DFT results

Compound, System, Method, Remark, Molecular ΔE_ads (negative for binding) [eV]
"monoclinic ZrO2(-111), hydroxylated (4.5 bridging OH per nm²)", "MoCl5 adsorbed on a full inhibitor layer of butylphosphonic acid (bound by BuPO3H2 + OH* → PC4H10O3* + H2O; 4.5 per nm²), in-plane cell area 1.33 nm²", rev-vdW-DF2//r2SCAN+rVV10, not checked against measurements; the reference layer relaxed to a lower form, -0.57